Simulation summary

According to DFT-r2SCAN, Ru4AlGe5 (Amm2) has a net magnetic moment μ of 0.22 μ_B/atom. At the DFT-r2SCAN level, Ti3Ru(1 1 0) surface (Fm-3m) (t_film = 4.4 Å) shows a net magnetic moment μ of 0.74 μ_B/atom. According to DFT-PBEsol, FeIr3Zn2 (Cmmm) has a net magnetic moment μ of 0.64 μ_B/atom. At the mBEEF level, TiNb2Mn3(1 1 0) surface (P4/mmm) (t_film = 4.2 Å) (remark: doubtful) shows a net magnetic moment μ of 0.82 μ_B/atom. According to r²SCAN+rVV10, BaMnF4(0 1 0) surface (Cmc2_1) (t_film = 7.5 Å) (remark: not the ground state) has a net magnetic moment μ of 0.83 μ_B/atom. At the DFT-PBEsol level, the (110) surface of MnCo3Al4 (P4/mmm) (10.0 Å film) shows a net magnetic moment μ of 0.28 μ_B/atom. At the DFT-r2SCAN level, VCo3Ni2 (C2/m) (remark: doubtful) shows a net magnetic moment μ of 0.69 μ_B/atom. According to r²SCAN+rVV10, the (11-20) surface of CoNi2Cu5 (R3m) (5.0 Å film) has a net magnetic moment μ of 0.41 μ_B/atom. At the DFT-r2SCAN level, a (10-10) film of Ti3In (about 10 Å thick, with Al for the outermost In) shows a net magnetic moment μ of 0.51 μ_B/atom. At the DFT-HSE06 level, a film with its surfaces parallel to the (001) planes of MgRuO4 (~8 Å thick ({101} of the parent tetragonal lattice), outermost O replaced by Se) (remark: doubtful: the cells may be in different spin or electronic states, so their differences needn't come from the stated change) shows a net magnetic moment μ of 0.33 μ_B/atom. At the DFT (LDA) level, Sr3IrO6 (C2/m) shows a net magnetic moment μ of 0.18 μ_B/atom. At the DFT-HSE06 level, Ti3Cu2In3 (P-62m) shows a net magnetic moment μ of 0.12 μ_B/atom. At the TM level, the (10-11) surface of Co2PdNi2 (R-3m) (4.4 Å film) shows a net magnetic moment μ of 1.10 μ_B/atom. According to DFT-PBEsol, Zr2CrN3(0 1 0) surface (Immm) (t_film = 9.0 Å) has a net magnetic moment μ of 0.39 μ_B/atom. At the DFT-PBEsol level, a film with its surfaces parallel to the (001) planes of RhPtPd4 (film thickness ~13 Å, plane indexed on the ordered lattice, Cu replacing the outermost Pd atoms) shows a net magnetic moment μ of 0.23 μ_B/atom. At the DFT-HSE06 level, MgZnV2O6 (Amm2) shows a net magnetic moment μ of 0.20 μ_B/atom. At the DFT-PBEsol level, Nb4Mn5Al(1 1 0) surface (P4/mmm) (t_film = 6.4 Å) shows a net magnetic moment μ of 0.59 μ_B/atom. At the TM level, CdMn2Br6 (C2/m) shows a net magnetic moment μ of 1.11 μ_B/atom. At the DFT (LDA) level, the (11-20) surface of CsYMnBr6 (P312) (3.5 Å film) shows a net magnetic moment μ of 0.56 μ_B/atom. According to BEEF-vdW, ScFeIrRh(1 1 0) surface (F-43m) (t_film = 6.5 Å) has a net magnetic moment μ of 0.98 μ_B/atom. According to PBEsol+SOC, MnNi2Al3 (P4/mmm) has a net magnetic moment μ of 0.33 μ_B/atom. At the DFT-r2SCAN level, CoPd8 (I4/mmm) shows a net magnetic moment μ of 0.57 μ_B/atom. According to PBEsol+SOC, GdPt2In (P63/mmc) has a net magnetic moment μ of 1.77 μ_B/atom. At the LDA (VWN) level, BaSrCaRuO6 (F-43m) (remark: not the ground state) shows a net magnetic moment μ of 0.14 μ_B/atom.